Computed values

r²SCAN+rVV10 gives Tl4V2O7 in R-3m a mean hole mass within the layers of 0.44 mₑ.